Simulation summary

CsNa2TaSe3O in Cm, monoclinic by DFT-HSE06 → computed VBM–CBM gap 3.42 eV